According to r²SCAN, monoclinic zirconium iridium silicide ZrIrSi (space group P2_1/m) has a minimum distance from Ir to any other atom of 2.432 Å.